DFT results

bilayer of H-WSTe (Te-W-S from the bottom) on MoSe2 sliding from AbA BcB to AbA CaC stacking, site order bottom to top, uppercase = anion, coherently strained layers; HSE06-D3(BJ) on r2SCAN+rVV10 geometries (remark: not checked against measurements); electrostatic potential step change (top − bottom, in vacuum) 68.3 mV; switchable P_2D (half the absolute change in vertical dipole per area) 0.302 pC/m